First-principles data

Task: estimate the HSE06-D3(BJ)//r2SCAN+rVV10 result for the reaction O-ZrCl3* + H2O + H2O → O-ZrCl2(OH)* + HCl + H2O (co-reactant's ligand exchange; following O-H* + ZrCl4 → O-ZrCl3* + HCl; the grafted Zr is bonded to one O and one OH of the surface) on alpha-cristobalite SiO₂ (101) surface, single silanol coverage 4.9 /nm² (surface cell area 1.63 nm²) (remark: r2SCAN+rVV10 missed its lab check on barriers).
Answer: activation energy with respect to the adsorbed reactant 1.30 eV, transition-state energy relative to the separated reactants -0.46 eV, reverse activation barrier measured from the adsorbed final state 0.20 eV and ΔE‡_overall, largest rise from any state to a subsequent one, desorption step included 2.07 eV

Q: What does RPBE//r2SCAN+rVV10 give for the etch step (*Si)2(*SiF)Si• + CH3F(g) → (*Si)2(*SiF)SiF + CH3(g) (the dangling bond taking F from CH3F) on Si(100)-(2×1) passivated with one F per dimer atom (two per dimer) (surface unit cell of 1.18 nm²) (remark: r2SCAN+rVV10 missed its lab check on barriers; a higher saddle may lie on the way; a lower path may exist; a structure isn't fully relaxed; its electronic state is in doubt; semilocal DFT tends to lower or remove radicals' barriers)?
A: The reaction barrier with respect to the adsorbed reactant is 0.57 eV, the transition-state energy relative to the separated reactants is 0.63 eV, the reverse reaction barrier with the products still adsorbed is 1.01 eV and the max_(i<j) (Ej − Ei) along the reaction path, including desorption is 0.63 eV.

Q: What does r2SCAN+rVV10 give for the etch step (*Si)SiCl3 + HCl(g) → *SiH + SiCl4(g) (HCl breaking the last Si-Si back bond; once the site has reacted with 2 HCl) on Si₀.₅Ge₀.₅(100)-(2×1), with one Cl on each dimer atom (surface unit cell of 1.22 nm²) (remark: this method missed its lab check on barriers; a higher saddle may lie on the way; a lower path may exist; includes the strain of a crowded layer; one random arrangement of the alloy)?
A: The reaction barrier with respect to the adsorbed reactant is 1.93 eV, the transition-state energy relative to the separated reactants is 1.75 eV, the reverse reaction barrier with the products still adsorbed is 3.67 eV and the max_(i<j) (Ej − Ei) along the reaction path, including desorption is 1.93 eV.